DFT results

When P6/mmm ScB2(10-11) on P63mc BeO(11-20) is calculated with r²SCAN+rVV10 (remark: this method failed a lab check: work of separation), the W_sep is 0.643 J m⁻².

We ran r²SCAN+rVV10 on InSiTe3 (0001)/SrF2 (111) and found that its W_sep is 0.275 J m⁻², its closest atomic contact across the interface is 3.53 Å and its interface dipole Δ is -0.187 eV.

We ran r²SCAN+rVV10 on BiOCl/GaTe bilayer and found that its adhesion energy is 11.3 meV Å⁻², its interlayer separation is 3.58 Å and its interface dipole Δ is -0.0268 eV.

We ran HSE06 + spin-orbit coupling on an InP/Ga0.375In0.625As heterostructure, (110) orientation, at the in-plane lattice constant of InP and found that its conduction band offset ΔE_c (positive if lower in the first layer) is -0.345 eV, its valence band offset ΔE_v (positive if lower in the second layer) is -0.486 eV, its calculated energy gap of the first layer is 1.38 eV and its calculated energy gap of the second layer is 0.553 eV.

When Ni3Se2 (10-11)/Pb2ZrTiO6 (110) [perovskite (100)] is calculated with r²SCAN+rVV10, the closest atomic contact across the interface is 2.05 Å and the interface dipole Δ is 1.17 eV.

We ran r²SCAN on Ti8C5 in R-3m, #166 and found that its incompressibility is 180 GPa.

When R-3c Ga2O3(0001) on Fm-3m Na2Se(111) is calculated with r²SCAN+rVV10, the W_sep is 1.92 J m⁻², the closest atomic contact across the interface is 2.28 Å and the interface dipole Δ is 2.53 eV.

When IrF3 (10-14) covered by Si2CN4 (100) is calculated with r²SCAN+rVV10 with HSE06 band edges, the valence band offset ΔE_v (positive if lower in the substrate) is -1.56 eV and the conduction band offset ΔE_c (positive if lower in the substrate) is 0.976 eV.

We ran r²SCAN+rVV10 with HSE06 band edges on tetragonal ZrO2 (001) covered by Ba2SnO4 (001) and found that its valence band offset ΔE_v (positive if lower in the substrate) is 3.55 eV and its conduction band offset ΔE_c (positive if lower in the substrate) is 2.27 eV.

We ran HSE06 + spin-orbit coupling on In0.0625Ga0.9375As/In0.4375Al0.4375Ga0.125As on GaAs(001) and found that its conduction band offset ΔE_c (positive if lower in the first layer) is 0.137 eV, its valence band offset ΔE_v (positive if lower in the second layer) is 0.119 eV, its calculated energy gap of the first layer is 1.19 eV and its calculated energy gap of the second layer is 1.45 eV.

We ran r²SCAN+rVV10 on Fm-3m K2PtCl6(111) on Fm-3m Tl2PtCl6(111) and found that its W_sep is 0.368 J m⁻², its closest atomic contact across the interface is 3.42 Å and its interface dipole Δ is -0.294 eV.

When Mo3Si (100)/Cu (110), fit 4 is calculated with r²SCAN+rVV10, the W_sep is 4.02 J m⁻², the closest atomic contact across the interface is 2.33 Å and the ΔΦ (film relative to the substrate) is -0.443 eV.